With revPBE, we obtain for Cd2Pb3Se2Te3 [Cm, #8] (remark: doubtful: it relaxed to a cell whose proportions differ from the given one's by over 8%) a formation energy from the elements of -0.40 eV/atom.
With DFT (PBE), we obtain for Pt2P [P4/nmm, #129] a formation energy from the elements of -0.12 eV/atom.
With PW91, we obtain for CdMnTe2 [P3m1, #156] (remark: not the ground state; doubtful: it includes the strain energy of another functional's geometry) a formation energy from the elements of -0.23 eV/atom.
With DFT (PBEsol), we obtain for WMoO6 [P4/mmm, #123] (remark: doubtful: it includes the strain energy of another functional's geometry) a formation energy from the elements of -2.02 eV/atom.
Calculations on Mn7CrP2As4 [Cm, #8] with DFT (PBE) yield a formation energy from the elements of -0.29 eV/atom.
With DFT (PBEsol), we obtain for rock-salt tin monophosphide a formation energy from the elements of -0.08 eV/atom.
Calculations on sodium lanthanum titanate [Fm-3m, #225] with DFT (PBEsol) yield a formation energy from the elements of -3.11 eV/atom.
With DFT (PBEsol), we obtain for Pb3HfTi2S9 [Cmmm, #65] a formation energy from the elements of -0.88 eV/atom.
Calculations on La3Sn7 [Cmmm, #65] with DFT (PBEsol) yield a formation energy from the elements of -0.71 eV/atom.
Calculations on Ti3Co3GeSi2 [P-62m, #189] with DFT (PBE) yield a formation energy from the elements of -0.70 eV/atom.
Calculations on RbFeBr4 [P4/mmm, #123] with SevenNet-l3i5 (machine-learned potential) yield a formation energy from the elements of -0.85 eV/atom.
With SevenNet-0 (machine-learned potential), we obtain for Pb2LaTaO6 [Amm2, #38] a formation energy from the elements of -2.30 eV/atom.